Simulation summary

- vacant O site near the amorphous HfO2/monolayer WSe2 interface, 1.5 Å into the amorphous HfO2 from interface 2, at a site bonded to 3 Hf: HISS (remark: one site in one model; shallow levels aren't counted; a nearby site is lower; a lower state of another sort isn't counted; a lower structure may be missing) equilibrium defect charge for any Fermi-level position within the band gap of monolayer WSe2 2 e